| Crystal | Case | Functional | Remark | Result |
|---|---|---|---|---|
| gallium nitride (GaN) | $\mathrm{Ni_{i}}$, charge 0 | DFT (r2SCAN) | such values missed their lab check | initial-state N 1s core-level binding-energy shift relative to the perfect crystal (single atom 1.9 Å from the defect center, lower value of the 2 inequivalent sites at that distance) -0.25 eV; initial-state ΔE$_{B}$(N 1s) w.r.t. perfect crystal (one atom at r = 1.9 Å from defect center, higher-valued of 2 site types at this r) 0.09 eV; ΔE$_{B}$(N 1s) w.r.t. perfect bulk (initial-state approx., 1 atom, 2.3 Å from defect center) 0.11 eV; ΔE$_{B}$(N 1s) w.r.t. perfect bulk (initial-state approx., 1 atom, 2.8 Å from defect center) -0.03 eV; ΔE$_{B}$(N 1s) w.r.t. perfect bulk (initial-state approx., 1 atom, 3.1 Å from defect center) -0.11 eV; ΔE$_{B}$(N 1s) w.r.t. perfect bulk (initial-state approx., 1 atom, 3.2 Å from defect center) -0.06 eV |
| aluminum nitride (AlN) | $\mathrm{Zn_{Al}}$-$\mathrm{Ga_{Al}}$, charge -1 | DFT (r2SCAN) | such values missed their lab check | ΔE$_{B}$(N 1s) w.r.t. perfect bulk (initial-state approx., 1 atom, 1.2 Å from defect center) -0.68 eV; ΔE$_{B}$(N 1s) w.r.t. perfect bulk (initial-state approx., 1 atom, 2.1 Å from defect center) -0.31 eV; initial-state N 1s core-level binding-energy shift relative to the perfect crystal, averaged over 2 atoms 2.5 Å from the defect center -0.91 eV; initial-state N 1s core-level binding-energy shift relative to the perfect crystal, averaged over 2 atoms 3.1 Å from the defect center -0.28 eV; ΔE$_{B}$(N 1s) w.r.t. perfect bulk (initial-state approx., 1 atom, 3.4 Å from defect center) -0.83 eV |